First-principles data

[r2SCAN+rVV10] HfI₄(ads) on Si₀.₅Ge₀.₅(100)-(2×1)-H, with two H per dimer, one on each atom, 0.82 intact molecules per nm² (remark: one random arrangement of the alloy): shortest Hf_ads–H_surf bond distance = 2.37 angstrom, largest change in Hf–I bond distance upon adsorption = 0.022 angstrom
[r2SCAN+rVV10] HfF4 adsorbed on Co(0001), with a full layer of H in fcc hollows, coverage 1.19 per nm², intact: shortest Hf_ads–H_surf bond distance = 2.74 angstrom, largest change in Hf–F bond distance upon adsorption = 0.010 angstrom